DFT results

* titanium palladium phosphide (TiPd5P) (space group P4/mmm, No. 123): r2SCAN first-neighbor distance r(Pd–P) 2.43 Å, first-neighbor distance r(Ti–Pd) 2.77 Å
* zinc platinum chloride (ZnPtCl6) (space group C2, No. 5): r²SCAN+rVV10 atomic volume 22.9 Å³/atom
* Li4PtRhO6 (space group C2): r2SCAN energy above the convex hull 9 meV atom⁻¹, E_coh 4.40 eV atom⁻¹, density 6.41 g/cc, DFT+SOC formation energy -1.541 eV atom⁻¹
* Sr-Pd-In compound SrPdIn2 (space group Cmcm, No. 63): r2SCAN mean Bader charge on strontium atoms 1.35 e, mean Bader charge on palladium atoms -1.08 e, mean Bader charge on indium atoms -0.14 e
* NaTaSeS (space group P6_3mc, No. 186): r²SCAN shifted to the HSE06 gap n(E ⊥ c) at 589 nm 4.82, n_c(589 nm) 3.20
* HfTa3Mn4 (space group P4/mmm): r2SCAN d(log moment)/d(log volume) 19.0, B 226 GPa
* Fe2Pt3Au (space group P4/mmm): r2SCAN total DOS at the Fermi energy calculated with SOC 0.67 per eV per atom
* Li4FeSbPo2O12 (space group P1): r2SCAN energy above the convex hull 97 meV atom⁻¹, E_coh 4.05 eV atom⁻¹, density 6.30 g/cc, DFT+SOC formation energy -1.374 eV atom⁻¹
* Cs-Rb-Bi compound CsRb5Bi2 (space group P3m1, No. 156): r²SCAN+rVV10 energy above the convex hull 19 meV atom⁻¹, E_coh 1.74 eV atom⁻¹, density 3.96 g/cc, DFT+SOC formation energy -0.481 eV atom⁻¹
* Sc-Zr-Ni-Ru compound ScZrNiRu (space group F-43m, No. 216): r2SCAN mean Bader basin volume V_Bader of Sc 10.3 Å^3, mean Bader basin volume V_Bader of Zr 13.9 Å^3, mean Bader basin volume V_Bader of Ni 17.7 Å^3, mean Bader basin volume V_Bader of Ru 24.0 Å^3
* zirconium tantalum boride (ZrTa2B6) (space group P6/mmm, No. 191): r2SCAN product of resistivity and electron mean free path along the least favourable axis 8.25 ×10⁻¹⁶ Ω m²
* praseodymium iron boride (PrFe4B4) (space group P4_2/n, No. 86): r2SCAN product of resistivity and electron mean free path along the least favourable axis 50.8 ×10⁻¹⁶ Ω m²
* BaPtZn3 (space group Pm-3m): r2SCAN first-neighbor distance r(Pt–Zn) 2.44 Å, first-neighbor distance r(Ba–Zn) 3.46 Å
* Sr-Ag-Zn compound Sr2Ag2Zn15 (space group R-3m, No. 166): r2SCAN bulk modulus B_0 74 GPa
* rock-salt rubidium hydride (space group Fm-3m, No. 225): r²SCAN with spin–orbit coupling VB spin splitting 0.00 meV, k-linear spin-splitting coefficient of the valence band 0.00 eV Å, SOC-induced conduction-band spin splitting 0.00 meV, CB spin-splitting coefficient α 0.00 eV Å
* MgCoRuSn (space group F-43m): r2SCAN mean Bader basin volume V_Bader of Mg 5.1 Å^3, mean Bader basin volume V_Bader of Co 15.3 Å^3, mean Bader basin volume V_Bader of Ru 21.6 Å^3, mean Bader basin volume V_Bader of Sn 18.1 Å^3